Simulation summary

compound & space group & system & functional & number of As lattice sites left unoccupied & number of Ga lattice sites left unoccupied & number of surviving interstitials, off-site atoms and antisites & number of same-species replacements & final PKA distance d$_{final}$ from its starting site [angstrom] \\
\hline
GaAs & F-43m & recoiling As atom, bonded to 4 Ga, 144-atom cell at 0 K, kicked about 3° off [100], 52° from pointing at a bonded neighbour, on a line that passes 1.9 Å from the Ga atom 4.3 Å ahead, one trajectory after a recoil of 13.1 eV & r²SCAN molecular dynamics & 1 & 0.00 & 2 & 0.00 & 5.2 \\